Simulation summary

LAK on r2SCAN geometries run on amorphous multicomponent oxide with In, Ga and Zn cations in a mole ratio of 1:1:2, O atom (bonded to 1 In and 3 Zn; 3.12 Å from the defect) at an O vacancy holding two H (charge +2; as one H on metal and a hydroxyl; the missing O was bonded to 2 In and 2 Zn; nearest metals Zn at 1.9 Å, In at 2.2 Å, In at 2.5 Å, Zn at 2.6 Å and Ga at 3.3 Å) (remark: such values missed their lab check; a learned potential made the glass) finished: C_Q(¹⁷O) = -1.16 MHz
r2SCAN run on Ga-Zn-O in the amorphous phase (Ga:Zn at. ratio 2:1), O atom (bonded to 2 Ga and 1 Zn at 1.83 to 1.95 Å), non-defective cell, melt-quench realization 3 (remark: such values missed their lab check; a learned potential made the glass) finished: C_Q(¹⁷O) = 5.45 MHz, η (EFG) = 0.65
r2SCAN run on amorphous multicomponent oxide with In, Ga and Zn cations in a mole ratio of 3:2:1, O atom (bonded to 3 In and 1 Ga; 3.53 Å from the defect) at interstitial H (charge +1; as a hydroxyl; nearest metals Ga at 2.4 Å, In at 2.6 Å, Ga at 2.7 Å, Ga at 3.1 Å and Ga at 3.2 Å) (remark: such values missed their lab check; a learned potential made the glass; includes a lasting rearrangement of the glass) finished: C_Q(¹⁷O) = 1.91 MHz, η (EFG) = 0.29
HSE06 on r2SCAN geometries run on Ga-Zn-O in the amorphous phase (Ga:Zn at. ratio 1:2), O atom (bonded to 1 Ga and 2 Zn at 1.82 to 2.02 Å), non-defective cell, melt-quench realization 3 (remark: such values missed their lab check; a learned potential made the glass) finished: C_Q(¹⁷O) = -5.29 MHz